Computed values

Within PET-MAD-S 1.6 (machine-learned potential), SnPb4SeTe2S2 [Imm2] (remark: doubtful: the cell and its end members may not have kept one structure) is found to have an energy relative to the composition-weighted average of Pb4SnSeTe4 and Pb4SnSeS4 in their Imm2 forms of 37.89 meV per atom. Within PBEsol+D3, MgSiN2 [P3m1] (remark: doubtful: it includes the strain energy of another functional's geometry) is found to have a ΔHf of -0.98 eV atom⁻¹. The neutral point defect Mo_W (site 1 of 2) in MoW2NbS8 [P3m1] (relative to the pure elements, supercell of 36 atoms) was studied in PBE+D3(BJ), where its defect formation enthalpy ΔHf equals -0.18 eV. the Ga3P2As (1 0 0) surface [I-4m2] (d_slab = 5.8 Å) was studied in HSE06@PBE, where its calculated lowest direct band-gap energy E_dir equals 1.418 eV. Within RPBE, the point defect Cd_Ga in Al2GaN3 [P3m1] (on 1 of 4 sublattice sites) (remark: doubtful: it includes the strain energy of another functional's geometry) is found to have an energy of substitution of 3.65 eV. Within DFT-PBE, cubic antiperovskite Ca3NAs is found to have a shear modulus (VRH average) of 51.82 GPa, a polycrystalline Young's modulus (Hill) of 121.0 GPa, a C11 of 138.2 GPa, a C12 of 22.03 GPa and a C44 of 48.02 GPa. Within WC, the Al2Ga2GeO8 (0 0 1) surface [C2/m] (d_slab = 7.6 Å) (remark: doubtful: it includes the strain energy of another functional's geometry) is found to have a surface formation energy of 1.58 J/m^2. The (110) surface of WGeSi [I4mm] (9.3 Å film) was studied in optB86b-vdW, where its E_vac − EF equals 4.57 eV. Within PBE+D3(BJ), a neutral S vacancy (site 4 of 4) in W3VS8 [Pmm2] (24-atom cell) is found to have a mean outward displacement of first-shell atoms from the defect site of -0.035 Å and a maximum host-atom displacement of 0.055 Å. Within DFT (LDA), Na2S [Fm-3m] is found to have a calculated lowest direct band-gap energy E_dir of 2.485 eV. ordered Sn0.5Si0.5O2 [C222_1] was studied in DFT-PBEsol, where its mean atomic volume equals 16.1 Å3/atom. The (0001) surface of Ru3Ga [P63/mmc] (10.8 Å film) was studied in optB88-vdW, where its E_vac − EF equals 5.01 eV.